Computed values

## MgZnPI [Pm], superlattice period 1 + 1
PBEsol results
mean nearest-neighbour distance of Zn: 2.282 Å
mean nearest-neighbour distance of Mg: 2.445 Å